Computed values

crystal & method & remark & work of separation [J/m²] & work of adhesion (at most twice the metal's surface energy) [J/m²] & contact angle [degrees] \\
\hline
rhenium(0001)/baddeleyite-type hafnium oxide ($\bar{1}$11) interface & r²SCAN+rVV10 & this method failed a lab check: a work of adhesion's change between two substrates & 1.60 & 1.60 & 120 \\